DFT (PBEsol) predicts that a neutral N interstitial in Ti8C5 (R-3m) (26-atom cell) (remark: doubtful: the average over energy may be far from the value at the Fermi level itself, and can even change the other way) has a density of states N(E) averaged over approximately E$_{F}$ ± 0.4 eV of 0.451 states/eV per atom. DFT (PBE) gives neutral Ni on the Zr site in C15 ZrNi$_{2}$ (24-atom cell) a density of states N(E) averaged over approximately E$_{F}$ ± 0.4 eV of 0.888 states/eV per atom. DFT (LDA) gives I incorporated on the Te sublattice (site 4 of 4) in MoSTe (P3m1) (8.33% I) a density of states N(E) averaged over approximately E$_{F}$ ± 0.4 eV of 0.180 states/eV per atom. DFT (r2SCAN) gives AgO (silver(I,III) oxide) (P4$_{2}$/mmc) a density of states N(E) averaged over approximately E$_{F}$ ± 0.4 eV of 0.487 states/eV per atom. DFT (PBEsol) predicts that the potassium copper sulfide KCu$_{4}$S$_{3}$ (P4/mmm) (remark: doubtful) has a density of states N(E) averaged over approximately E$_{F}$ ± 0.4 eV of 0.403 states/eV per atom. DFT (PBEsol) gives B$_{4}$N$_{3}$P (Cm) a density of states N(E) averaged over approximately E$_{F}$ ± 0.4 eV of 0.157 states/eV per atom. DFT (PBEsol) predicts that a (1 1 0)-oriented surface of tetragonal molybdenum monoboride (4.4 Å film) has a density of states N(E) averaged over approximately E$_{F}$ ± 0.4 eV of 0.507 states/eV per atom. DFT (PBE) predicts that TiMo$_{3}$S$_{4}$Te$_{4}$ (P3m1) has a density of states N(E) averaged over approximately E$_{F}$ ± 0.4 eV of 0.369 states/eV per atom. optB88-vdW gives Ga substituting for Sn in SnSi2Ge3 (P3m1) (1 in 4) a density of states N(E) averaged over approximately E$_{F}$ ± 0.4 eV of 0.113 states/eV per atom. RPBE predicts that Bi incorporated on the Te sublattice in a sheet of HfSTe (14.3% Bi) has a density of states N(E) averaged over approximately E$_{F}$ ± 0.4 eV of 0.294 states/eV per atom. GFN1-xTB (tight binding) gives ZrPt2Se6 (P-3m1) a density of states N(E) averaged over approximately E$_{F}$ ± 0.4 eV of 0.600 states/eV per atom. DFT (PBE) predicts that a neutral vacant La site in CsCl-type LaHg (Pm$\bar{3}$m) (32-atom cell) (remark: doubtful) has a density of states N(E) averaged over approximately E$_{F}$ ± 0.4 eV of 1.125 states/eV per atom. DFT (PBE) gives Ag incorporated on the Pd sublattice in strontium palladium arsenide SrPd$_{2}$As$_{2}$ (I4/mmm) (10% Ag) a density of states N(E) averaged over approximately E$_{F}$ ± 0.4 eV of 0.413 states/eV per atom. DFT (r2SCAN) gives B substituting for C (next to 6 Hf) in HfNbAlC (P-3m1) (1 in 8) a density of states N(E) averaged over approximately E$_{F}$ ± 0.4 eV of 0.352 states/eV per atom. LAK predicts that Al substituting for Ge in Ge (Ia-3) (1 in 32) has a density of states N(E) averaged over approximately E$_{F}$ ± 0.4 eV of 0.124 states/eV per atom. DFT (PBE) predicts that the magnesium platinum mercury silicide MgPtHgSi (P6$_{3}$mc) has a density of states N(E) averaged over approximately E$_{F}$ ± 0.4 eV of 0.370 states/eV per atom.